DFT results

When a Zn atom (neighbours O at 1.90, 1.96, 2.01 and 2.10 Å; nearest metal Ga at 2.95 Å; 2.63 Å from the defect) at interstitial H (charge +1; as a hydroxyl; nearest metals Zn at 2.4 Å, Zn at 2.6 Å, Zn at 2.6 Å, Zn at 3.0 Å and Ga at 3.0 Å) in a-Ga-Zn-O (cation ratio Ga:Zn = 1:5) is calculated with HSE06 on r²SCAN geometries (remark: such values missed their lab check; a learned potential made the glass), the zinc-67 quadrupolar coupling C_Q is 22.1 MHz and the asymmetry parameter of the nuclear quadrupole interaction is 0.88.
When a Zn atom (bonded to 4 O; 3.46 Å from the defect) at an O vacancy (charge +2; the missing O was bonded to 1 In and 2 Ga; nearest metals Ga at 1.9 Å, Ga at 2.0 Å, In at 2.6 Å, In at 3.0 Å and Zn at 3.5 Å) in low-density amorphous InGaZnO₄ (5.24 g/cm³) is calculated with r2SCAN meta-GGA (remark: such values missed their lab check; a learned potential made the glass), the zinc-67 quadrupolar coupling C_Q is -41.9 MHz and the asymmetry parameter of the nuclear quadrupole interaction is 0.40.